Calculated properties

## GaRhSe3 (P21/m)
r²SCAN + SOC results
spin-orbit-induced spin splitting in the valence band: 0.00 meV
linear-in-k valence-band spin-splitting parameter: 0.00 eV Å
magnitude of the conduction-band spin splitting: 0.00 meV
spin-splitting parameter α of the conduction band: 0.00 eV Å

## Hg2Br3F (C2/m)
r²SCAN + SOC results
spin-orbit-induced spin splitting in the valence band: 0.00 meV
linear-in-k valence-band spin-splitting parameter: 0.00 eV Å
magnitude of the conduction-band spin splitting: 0.00 meV
spin-splitting parameter α of the conduction band: 0.00 eV Å

## sarcopside-type Mg3(PO4)2
r²SCAN + SOC results
spin-orbit-induced spin splitting in the valence band: 0.00 meV
linear-in-k valence-band spin-splitting parameter: 0.00 eV Å
magnitude of the conduction-band spin splitting: 0.00 meV
spin-splitting parameter α of the conduction band: 0.00 eV Å

## PON (Cc)
r²SCAN + SOC results
spin-orbit-induced spin splitting in the valence band: 0.00 meV
magnitude of the conduction-band spin splitting: 0.00 meV

## BaY2PdO5 (P4/mbm)
r²SCAN + SOC results
spin-orbit-induced spin splitting in the valence band: 0.00 meV
linear-in-k valence-band spin-splitting parameter: 0.00 eV Å
magnitude of the conduction-band spin splitting: 0.00 meV
spin-splitting parameter α of the conduction band: 0.00 eV Å

## Pd3Se2S (P42/mbc)
r²SCAN + SOC results
spin-orbit-induced spin splitting in the valence band: 0.00 meV
linear-in-k valence-band spin-splitting parameter: 0.00 eV Å
magnitude of the conduction-band spin splitting: 0.00 meV
spin-splitting parameter α of the conduction band: 0.00 eV Å

## BaMgS2 (Cmcm)
r²SCAN + SOC results
spin-orbit-induced spin splitting in the valence band: 0.00 meV
linear-in-k valence-band spin-splitting parameter: 0.00 eV Å
magnitude of the conduction-band spin splitting: 0.00 meV
spin-splitting parameter α of the conduction band: 0.00 eV Å

## RbCdAlF6 (Imma)
r²SCAN + SOC results
spin-orbit-induced spin splitting in the valence band: 0.00 meV
linear-in-k valence-band spin-splitting parameter: 0.00 eV Å
magnitude of the conduction-band spin splitting: 0.00 meV
spin-splitting parameter α of the conduction band: 0.00 eV Å

## tetragonal K2SnCl6
r²SCAN + SOC results
spin-orbit-induced spin splitting in the valence band: 0.00 meV
linear-in-k valence-band spin-splitting parameter: 0.00 eV Å
magnitude of the conduction-band spin splitting: 0.00 meV
spin-splitting parameter α of the conduction band: 0.00 eV Å

## C18H36B20Cu2 (P-1)
r²SCAN + SOC results
spin-orbit-induced spin splitting in the valence band: 0.00 meV
linear-in-k valence-band spin-splitting parameter: 0.00 eV Å
magnitude of the conduction-band spin splitting: 0.00 meV
spin-splitting parameter α of the conduction band: 0.00 eV Å

## SrTe2 (C2/c)
r²SCAN + SOC results
spin-orbit-induced spin splitting in the valence band: 0.00 meV
linear-in-k valence-band spin-splitting parameter: 0.00 eV Å
magnitude of the conduction-band spin splitting: 0.00 meV
spin-splitting parameter α of the conduction band: 0.00 eV Å

## C11H11BrN2O2S (P-1)
r²SCAN + SOC results
spin-orbit-induced spin splitting in the valence band: 0.00 meV
linear-in-k valence-band spin-splitting parameter: 0.00 eV Å
magnitude of the conduction-band spin splitting: 0.00 meV
spin-splitting parameter α of the conduction band: 0.00 eV Å